First-principles data

formula & symmetry & case & theory & remark & result \\
\hline
TaPd₁₂ & Im-3 & - & PET-OMat-S (machine-learned potential) & - & lowest optical phonon at the zone centre (negative if imaginary) 68.51 cm⁻¹ \\
TiV₃W₈ & P-4m2 & - & PET-OMat-S (machine-learned potential) & - & lowest optical phonon at the zone centre (negative if imaginary) 85.76 cm⁻¹ \\
Zr₃VSi₄C₈ & P1 & - & SevenNet-l3i5 (machine-learned potential) & - & lowest optical phonon at the zone centre (negative if imaginary) 124.1 cm⁻¹ \\
Cu₂MnSiSSe₃ & Cm & - & PET-OMat-S (machine-learned potential) & - & lowest optical phonon at the zone centre (negative if imaginary) 60.02 cm⁻¹ \\
SbAlPAs & Cm & - & MACE-MPA-0 (machine-learned potential) & - & lowest optical phonon at the zone centre (negative if imaginary) 17.76 cm⁻¹ \\
MgVGaO₄ & Imma & - & MACE-MPA-0 (machine-learned potential) & - & lowest optical phonon at the zone centre (negative if imaginary) 177.6 cm⁻¹ \\
TaNb₂W₄Mo & R-3m & - & MACE-MPA-0 (machine-learned potential) & - & lowest optical phonon at the zone centre (negative if imaginary) 119.9 cm⁻¹ \\
HfMo2O8 & P-3m1 & - & PET-OMAD-S+D3(BJ) (machine-learned potential) & - & lowest optical phonon at the zone centre (negative if imaginary) 12.65 cm⁻¹ \\
Ge₂Si₇C & Imm2 & - & DFT-PBEsol & - & lowest optical phonon at the zone centre (negative if imaginary) 77.02 cm⁻¹ \\
RuCo₄Ni₃ & C2/m & - & SevenNet-l3i5 (machine-learned potential) & - & lowest optical phonon at the zone centre (negative if imaginary) 92.84 cm⁻¹ \\
HfTi₂SiC₄ & P3m1 & - & PET-OMAD-S (machine-learned potential) & - & lowest optical phonon at the zone centre (negative if imaginary) 62.59 cm⁻¹ \\
GdInS2 & R-3m & - & MACE-MPA-0 (machine-learned potential) & - & lowest optical phonon at the zone centre (negative if imaginary) 31.40 cm⁻¹ \\
Ir₂CoCuAl₂ & P4mm & - & PET-OMat-S (machine-learned potential) & - & lowest optical phonon at the zone centre (negative if imaginary) 56.92 cm⁻¹ \\
Pd₂AuIn₄ & C2/m & - & DFT-HSE06 & - & lowest optical phonon at the zone centre (negative if imaginary) 60.86 cm⁻¹ \\
ScAg₂SbS₄ & P2/m & - & DFT-PBEsol & - & lowest optical phonon at the zone centre (negative if imaginary) 26.63 cm⁻¹; onset of strong absorption (10 per μm) 1.313 eV; reflectance at 589 nm 46.92 %; refractive index at 589 nm 4.332; extinction coefficient at 589 nm 2.053; refractive index at 193 nm 1.446 \\
Cu2SnSTe2 & P3m1 & - & MACE-MPA-0 (machine-learned potential) & - & lowest optical phonon at the zone centre (negative if imaginary) 21.01 cm⁻¹ \\
TiCuNiGa & F-43m & - & DFT-PBEsol & - & lowest optical phonon at the zone centre (negative if imaginary) 141.7 cm⁻¹ \\
Pb₂MgSbBi & Cmc2₁ & - & GAM & doubtful: it relaxed to a cell whose proportions differ from the given one's by over 8% & lowest optical phonon at the zone centre (negative if imaginary) 18.25 cm⁻¹ \\
L21 UNi₂In & - & biaxially strained by +3.6% in the (001) plane & SevenNet-l3i5 (machine-learned potential) & - & lowest optical phonon at the zone centre (negative if imaginary) -64.51 cm⁻¹ \\
CoNi₃Se₄ & P-43m & - & DFT (LDA) & - & lowest optical phonon at the zone centre (negative if imaginary) 89.95 cm⁻¹ \\
Hf₅IrGa₂ & I4/mmm & - & MACE-MPA-0 (machine-learned potential) & - & lowest optical phonon at the zone centre (negative if imaginary) 51.80 cm⁻¹ \\
Li₂CP₂ & I4/mmm & - & DFT-PBEsol & - & lowest optical phonon at the zone centre (negative if imaginary) 80.53 cm⁻¹ \\
Sc₂OS₂ & P4/nmm & - & HSE06+D3(BJ) & - & lowest optical phonon at the zone centre (negative if imaginary) 16.70 cm⁻¹ \\
HfTa₂SiC₄ & P3m1 & - & PET-MAD-S 1.6 (machine-learned potential) & - & lowest optical phonon at the zone centre (negative if imaginary) 74.30 cm⁻¹ \\
Na₂ZnSiS₄ & Pc & - & PET-MAD-S 1.6 (machine-learned potential) & - & lowest optical phonon at the zone centre (negative if imaginary) 59.50 cm⁻¹ \\
Ga₅Al₂P₅Sb₂ & R3m & - & MACE-MPA-0 (machine-learned potential) & - & lowest optical phonon at the zone centre (negative if imaginary) 33.40 cm⁻¹ \\
BaGa₂Se₂Te₂ & Cccm & - & PET-OMAD-S (machine-learned potential) & - & lowest optical phonon at the zone centre (negative if imaginary) 29.06 cm⁻¹ \\
U₂Fe₃Al & P6₃/mmc & - & DFT-PBEsol & doubtful & lowest optical phonon at the zone centre (negative if imaginary) -65.85 cm⁻¹ \\
ordered SrCd₁.₅Zn₀.₅Ga₂ & P-4m2 & - & DFT-PBEsol & - & lowest optical phonon at the zone centre (negative if imaginary) 32.47 cm⁻¹ \\
CdPb₄Te₅ & I4/mmm & - & GFN1-xTB (tight binding) & - & lowest optical phonon at the zone centre (negative if imaginary) 19.98 cm⁻¹ \\
HfFe₄Pd & F-43m & - & DFT-PBEsol & - & lowest optical phonon at the zone centre (negative if imaginary) 142.2 cm⁻¹ \\
PbTl₂Se₂O₈ & R-3m & - & SevenNet-0 (machine-learned potential) & - & lowest optical phonon at the zone centre (negative if imaginary) -29.40 cm⁻¹ \\